{"compound": "bixbyite In₂O₃", "system": "(Zn_{In} + Fᵢ) complex, charge -1, spin 1/2, on the In site with 6 O at a mean 2.18 Å, about C1 symmetry, nucleus: In with 1 F at 2.15 Å and 6 O at 2.15 to 2.28 Å, 2.2 Å from the atom with the most spin", "method": "r2SCAN on HSE06 geometries", "remark": "the isotropic part lacks core polarization", "indium-115 isotropic HFC constant [MHz]": -73.6, "¹¹⁵In anisotropic HF coupling A_aniso (A∥ = A_iso + 2A_aniso) [MHz]": -0.72}